Computed values

We ran r2SCAN on r2SCAN+rVV10 geometries on a surface Co atom (bonded to 7 Si, and to C of the adsorbate; 0.3 Å below the adsorbate-free surface's top heavy atom) beside reacted COS (split into CO (on Co) and S (on Co and Si)) on bare CoSi2(111) slab whose topmost trilayer is Si–Co–Si (areal coverage of 0.91 per square nanometer) (remark: other products may be lower) and found that its ground-state Bader charge of Co is -0.58 e and its final-state partial charge on Co from Bader analysis, including the charge of the core hole is -0.42 e.
When a surface Co atom (bonded to H and 9 Co; level with the adsorbate-free surface's top heavy atom; one of 6 alike) beside reacted AsH3 (split into As (on Co) and 3 × H (on Co)) on adsorbate-free Co(0001) (areal coverage of 1.19 per square nanometer) is calculated with r2SCAN on r2SCAN+rVV10 geometries (remark: other products may be lower), the ground-state Bader charge of Co is 0.07 e, the final-state partial charge on Co from Bader analysis, including the charge of the core hole is -0.05 e, the Co atomic spin moment (ground state) is 1.82 μ_B, the spin moment on the cobalt atom in the core-hole final state is 0.46 μ_B and the max–min spread in initial-state Co 2p3/2 chemical shifts among like atoms is 0.07 eV.